Calculations on Os2TiGe (space group Fm-3m) with G₀W₀@HSE06 with spin-orbit coupling yield an E_inv (G0W0, negative for inverted bands) of 0.47 eV and a class margin from G₀W₀ quasiparticle energies of 0.47 eV.
Calculations on In3BiTe (space group P2_1/m) with G₀W₀@HSE06 with spin-orbit coupling yield an E_inv (G0W0, negative for inverted bands) of 0.24 eV, a class margin from G₀W₀ quasiparticle energies of 0.24 eV and a lasting inversion energy E_inv at the G_0W_0 level of 0.24 eV.
Calculations on rhombohedral Bi2Se3 with G₀W₀@HSE06 with spin-orbit coupling yield an E_inv (G0W0, negative for inverted bands) of 0.31 eV and a class margin from G₀W₀ quasiparticle energies of 0.31 eV.
Calculations on Li2CdGe (space group P4/nmm) with G₀W₀@HSE06 with spin-orbit coupling yield an E_inv (G0W0, negative for inverted bands) of 0.13 eV and a class margin from G₀W₀ quasiparticle energies of 0.13 eV.
With G₀W₀@HSE06 with spin-orbit coupling, we obtain for SnSb4Se4 (space group P-3m1) (start: HSE06) an E_inv (G0W0, negative for inverted bands) of -0.91 eV.
With G₀W₀@HSE06 with spin-orbit coupling, we obtain for WSe2 (space group Pnma) (start: HSE06) an E_inv (G0W0, negative for inverted bands) of -1.54 eV.
With G₀W₀@HSE06 with spin-orbit coupling, we obtain for rock-salt PbSe (space group Fm-3m) an E_inv (G0W0, negative for inverted bands) of 0.36 eV, a class margin from G₀W₀ quasiparticle energies of 0.36 eV and a lasting inversion energy E_inv at the G_0W_0 level of 0.36 eV.
Calculations on ordered Cd0.5Zn0.5GeAs2 (space group I-4) with G₀W₀@HSE06 with spin-orbit coupling yield an E_inv (G0W0, negative for inverted bands) of 0.76 eV, a class margin from G₀W₀ quasiparticle energies of 0.76 eV and a lasting inversion energy E_inv at the G_0W_0 level of 0.76 eV.
With G₀W₀@HSE06 with spin-orbit coupling, we obtain for Sb4Te3 (space group R-3m) an E_inv (G0W0, negative for inverted bands) of -1.02 eV and a class margin from G₀W₀ quasiparticle energies of 0.80 eV.
Calculations on Ge3As4 (space group P-43m) with G₀W₀@HSE06 with spin-orbit coupling yield an E_inv (G0W0, negative for inverted bands) of 1.03 eV, a class margin from G₀W₀ quasiparticle energies of 1.03 eV and a lasting inversion energy E_inv at the G_0W_0 level of 1.03 eV.
With G₀W₀@HSE06 with spin-orbit coupling, we obtain for rhombohedral Sb an E_inv (G0W0, negative for inverted bands) of -1.60 eV, a class margin from G₀W₀ quasiparticle energies of 0.38 eV and a lasting inversion energy E_inv at the G_0W_0 level of -0.38 eV.
Calculations on SrCdGe (space group Pnma) (start: HSE06) with G₀W₀@HSE06 with spin-orbit coupling yield an E_inv (G0W0, negative for inverted bands) of 0.24 eV and a lasting inversion energy E_inv at the G_0W_0 level of 0.24 eV.